Calculated properties

Q: What does LAK give for a (11-20)-oriented surface of hexagonal diamond Si [P63/mmc] (7.6 Å film, hydrogen-capped)?
A: The CBM depth below vacuum is 3.0 eV.

Q: What does HSE06@PBE give for h-MgO?
A: The theoretical energy gap is 5.0 eV.
In experiments on MgO (Fm-3m), the band gap is 7.8 eV (direct).

Q: What does rVV10 give for Ta at the Mo position (Ta_Mo) (site 3 of 4) in Mo4Se3Te5 [Pm] (1 in 8)?
A: The density of electronic states g(E) within roughly 0.4 eV on either side of the Fermi level is 0.405 states/eV per atom.

Task: estimate the DFT (PBEsol) result for a (100)-oriented surface of GeSiN2O [P21] (19.2 Å film).
Answer: surface energy γ 1.7 J/m^2

Q: What does PBE+D3(BJ) give for Sb at the Se position (Sb_Se) (site 1 of 3) in Nb2Se3Te [P3m1] (under +1% of biaxial strain in the (0001) plane, 16.7% Sb)?
A: The lattice constant a is 3.507 Å, the c is 12.49 Å, the average bond length at the dopant site (3 nearest neighbors) is 2.907 Å and the per-atom volume change ΔV/V_0 is 0.699 %.

Q: What does LAK give for a (001)-oriented surface of monoclinic HfO2 (7.8 Å film) (remark: doubtful: it includes the strain energy of another functional's geometry)?
A: The surface energy γ is 1.5 J/m^2.

Q: What does PET-OMAD-S (machine-learned potential) give for TiTa2W3 [P2/m]?
A: The lowest optical phonon frequency at Γ (imaginary shown as negative) is 79.28 1/cm.

Task: estimate the PET-OMAD-S (machine-learned potential) result for CuGaSSe [Cc].
Answer: lowest optical phonon frequency at Γ (imaginary shown as negative) 66.36 1/cm